A substitutional vanadium dopant in molybdenum (Mo) (#229) was studied in PBEsol + defect scattering theory, where its Δρ0/c in the dilute limit equals 0.211 μΩ cm per at.%.